At the r2SCAN+rVV10 level, a cubic TaIr3(100)/trigonal TiTe2(0001) junction shows a separation work of 1.92 J/m2, a shortest interatomic distance across the interface of 2.56 angstrom and a work function difference (TaIr3 minus TiTe2) of 0.182 eV.
At the r2SCAN+rVV10 level, a cubic YbHg(100)/rhombohedral KLaO2(10-14) junction (remark: this method failed a lab check: work of separation) shows a separation work of 1.16 J/m2.
According to r2SCAN+rVV10, P6/mmm YB2(11-20) on Fm-3m Cu(100), fit 2 has a separation work of 2.87 J/m2, a shortest interatomic distance across the interface of 2.08 angstrom and a work function difference (YB2 minus Cu) of -1.55 eV.
According to r2SCAN+rVV10, an orthorhombic Au2O3(010)/orthorhombic OsP2(001) junction has a separation work of 3.47 J/m2, a shortest interatomic distance across the interface of 1.57 angstrom and an interface dipole Δ of 0.727 eV.
At the r2SCAN+rVV10 level, an orthorhombic PbO(100)/trigonal CaMg2Sb2(0001) junction, coincidence cell 2 shows a separation work of 0.340 J/m2, a shortest interatomic distance across the interface of 3.09 angstrom and an interface dipole Δ of -0.358 eV.
At the r2SCAN+rVV10 level, a monoclinic Ba2Bi2O5(10-1)/rhombohedral Sb2Te3(0001) junction shows a separation work of 0.293 J/m2, a shortest interatomic distance across the interface of 3.12 angstrom and an interface dipole Δ of -0.573 eV.
At the r2SCAN+rVV10 level, F-43m InSb(110) on F-43m SiGe(110), fit 2 shows a separation work of 1.46 J/m2, a shortest interatomic distance across the interface of 2.56 angstrom and an interface dipole Δ of -0.611 eV.
At the r2SCAN+rVV10 level, Fd-3m MgRh2O4(100) on Pnnm RuAs2(101) shows a separation work of 2.44 J/m2, a shortest interatomic distance across the interface of 1.84 angstrom and an interface dipole Δ of 0.741 eV.